Simulation summary

Task: estimate the HSE06 hybrid DFT result for Zr2TiPt4Si4 (Immm, No. 71).
Answer: computed E_gap 0.00 eV

As measured, NbRh (phase not stated) has a band gap of 0 eV (a metal, no gap).
Q: What does GGA-PBEsol give for NbRh (Cmmm, No. 65)?
A: The computed E_gap is 0.00 eV.